DFT results

- In3AlGa2Se6, sheet: PBE+rVV10L (remark: doubtful: it includes the strain energy of another functional's geometry) mixing energy relative to isostructural InGaSe2 and InAlSe2 sheets -3.267 meV/atom